La8N4O3Se3 [Pm] was studied in DFT (PBEsol), where its average volume per atom equals 22 Å³ per atom. TlBiOSe [C2/m] was studied in MACE-MPA-0 (machine-learned potential), where its average volume per atom equals 25 Å³ per atom. PdNiSi2 [P2_1/m] ((001)-plane biaxial strain: +2%) was studied in MACE-MPA-0 (machine-learned potential), where its average volume per atom equals 14 Å³ per atom. magnesium tin nitride [P3m1] was studied in RPBE, where its average volume per atom equals 15 Å³ per atom.